Calculated properties

Formula, Symmetry, Case, Theory, Remark, Result
AcCrO3, Pm-3m, -, r²SCAN, -, density 8.91 g/cm³; cohesive energy 6.28 eV/atom
B20 CoSi, P213, -, r²SCAN, -, magnetic moment 0.00 μB/atom
CaAl₂GeO₆, "P2₁/c, No. 14", -, r²SCAN, -, formation energy -2.91 eV/atom
Re₂IrAl₃Ge₂ (rhenium iridium aluminum germanide), "P4mm, No. 99", -, r²SCAN, the magnetic order is undecided, largest atomic moment 0.11 μB; magnetisation 0.01 T; size of the spin polarisation at Fermi level 13 %; lead of parallel spins over the best other order 0.0 meV per magnetic atom
Cu2MgSiSe4, Pmn21, -, DD-RSH-CAM with spin-orbit coupling, -, calculated band gap 2.71 eV
K₆Mg₃As₄S₁₆, "I4̄3d, No. 220", (211) facet, r²SCAN, -, surface energy 0.42 J/m2
KAl₃SnP₄ (potassium aluminum tin phosphide), "P6₃mc, No. 186", -, r2SCAN+rVV10, -, density 2.91 g/cm³; energy above competing phases 35 meV/atom; cohesive energy 3.92 eV/atom
MoO(OH), R3m, -, r2SCAN+U, -, magnetic moment 0.00 μB/atom
MoGeAs, C2/m, -, HSE06, -, magnetic moment 0.00 μB/atom
Mg2IrSn, P63/mmc, -, r²SCAN, -, root-mean-square Fermi velocity 6.59 10⁵ m/s; plasma frequency along a 5.67 eV; plasma frequency along b 5.67 eV; plasma frequency along c 2.39 eV
CaAl3(NO2)F12, C2/m, -, r2SCAN+rVV10, -, volume 13.8 Å³/atom
delta-TiH2, Fm-3m, (110) surface, r²SCAN, -, surface energy 1.58 J/m2